First-principles data

We ran rev-vdW-DF2//r2SCAN+rVV10 on HfCl4 adsorbed on clean Ru(0001) surface (1.01 nm² cell) (remark: this method missed its lab check on desorption) and found that its energy of molecular adsorption, with negative values meaning bound is -2.40 eV.
We ran optB88-vdW//r2SCAN+rVV10 on MoO2Cl2 adsorbed on a full inhibitor layer of benzenethiol (bound by PhSH + NH2* → C6H5S* + NH3; 3.4 per nm²), less one molecule per cell, on amorphous Si3N4 surface with 4.3 NH2 nm⁻² and 4.3 NH nm⁻² (1.16 nm² cell) (remark: not checked against measurements; one patch of a glass that a learned potential made; the slab has a lower form) and found that its energy of molecular adsorption, with negative values meaning bound is -1.07 eV.
We ran optB88-vdW//r2SCAN+rVV10 on H2O adsorbed on a full inhibitor layer of butanethiol (bound by BuSH + OH* → C4H9S* + H2O; 3.3 per nm²) on OH-terminated amorphous HfO2 (6.7 OH nm⁻²) (1.19 nm² cell) (remark: r2SCAN+rVV10 missed its lab check on layers' densities and losses; one patch of a glass that a learned potential made) and found that its energy of molecular adsorption, with negative values meaning bound is -0.59 eV.
When bis(ethylbenzene)molybdenum adsorbed on a full inhibitor layer of ethanol (bound by EtOH → C2H5O* + ½ H2; 6.7 per nm²) on clean W(110) surface (1.48 nm² cell) is calculated with optB88-vdW//r2SCAN+rVV10 (remark: not checked against measurements), the energy of molecular adsorption, with negative values meaning bound is -0.95 eV.
When tetrakis(dimethylamido)hafnium adsorbed on a full inhibitor layer of benzotriazole (bound by benzotriazole + OH* → C6H4N3* + H2O; 2.1 per nm²) on OH-terminated amorphous SiO2 (4.1 OH nm⁻²) (1.45 nm² cell) is calculated with ωB97M-V//r2SCAN+rVV10 (remark: not checked against measurements; one patch of a glass that a learned potential made; the slab has a lower form), the energy of molecular adsorption, with negative values meaning bound is -1.01 eV.
When MoCl5 adsorbed on a full inhibitor layer of acetic acid (bound by AcOH + OH* → C2H3O2* + H2O; 5.4 per nm²), less one molecule per cell, on amorphous Al2O3 with 7.2 OH per nm² (1.11 nm² cell) is calculated with optB88-vdW//r2SCAN+rVV10 (remark: not checked against measurements; includes a rearrangement of the surface; one patch of a glass that a learned potential made; the reference layer relaxed to a lower form; the slab has a lower form), the energy of molecular adsorption, with negative values meaning bound is -1.31 eV.
We ran rev-vdW-DF2//r2SCAN+rVV10 on MoCl5 adsorbed on a full inhibitor layer of methanethiol (bound by MeSH → CH3S* + ½ H2; 6.2 per nm²) on bare TiN(100) (1.78 nm² cell) (remark: not checked against measurements; it binds more strongly between the inhibitors; its electronic state is in doubt; the adsorbed precursor is ionized, so this holds only at about one per cell) and found that its energy of molecular adsorption, with negative values meaning bound is -1.14 eV.
When butylamine adsorbed on clean Mo(110) surface (1.12 nm² cell) is calculated with rev-vdW-DF2//r2SCAN+rVV10 (remark: this method missed its lab check on desorption), the energy of molecular adsorption, with negative values meaning bound is -1.50 eV.